DFT results

Within r²SCAN+rVV10, the W-Ru-Ir compound WRuIr<sub>2</sub> (space group I4/mmm, #139) is found to have a volume of 14.2 Å³/atom.

iron gallium selenide (FeGa<sub>2</sub>Se<sub>4</sub>) (space group P-42m, #111) was studied in optB88-vdW (remark: not the ground state), where its magnetic moment per atom equals 0.57 Bohr magnetons per atom.

Within PBEsol, LaCN<sub>2</sub>F (space group Cmcm, #63) is found to have a K<sub>0</sub> of 106 GPa.

lanthanum lithium copper silicide (La<sub>2</sub>LiCuSi<sub>2</sub>) (space group P-6m2, #187) was studied in vdW-DF3-opt2, where its volume equals 21.8 Å³/atom.

Within r2SCAN, ordered Ta<sub>0.5</sub>Nb<sub>0.5</sub>Si<sub>2</sub> (space group Cm, #8) is found to have a calculated bandgap of 0.00 eV.

Within BLYP, the Sc-Rh-Zn compound ScRhZn<sub>4</sub> (space group F-43m, #216) is found to have a softest optical mode frequency at q = 0 (negative if unstable) of 93.22 cm^-1.

Ga<sub>4</sub>N<sub>2</sub>PAs (space group I-42m, #121) was studied in PBEsol, where its ΔE<sub>f</sub> equals -0.19 eV per atom.

Within rev-vdW-DF2, Cd4SSe2Te (space group R3m) (on the lattice of Hg4SSe2Te) is found to have a calculated bandgap of 0.00 eV.

SiZr<sub>2</sub>TiO<sub>8</sub> (space group Cmm2, #35) was studied in PBEsol (remark: without LO-TO splitting), where its top zone-centre optical mode equals 811 cm^-1.

nickel platinum fluoride (NiPtF<sub>6</sub>) (space group R-3, #148) (-1.5% biaxial strain in the (10-10) plane) was studied in PBEsol, where its magnetic moment per atom equals 0.25 Bohr magnetons per atom. When unstrained NiPtF6 (LiSbF6 type, R-3) is measured, the saturation moment per atom is 0.136 μB (4.2 K, magnetization vs 1/H).

Within r2SCAN, strontium bismuth oxide (SrBi<sub>2</sub>O<sub>6</sub>) (space group P-31m, #162) (remark: without LO-TO splitting) is found to have a top zone-centre optical mode of 578 cm^-1.

Within r²SCAN+rVV10, tin oxide (Sn<sub>3</sub>O<sub>4</sub>) (space group P2<sub>1</sub>/c, #14) (-1% uniaxial strain along [001]) is found to have a volume of 16.1 Å³/atom.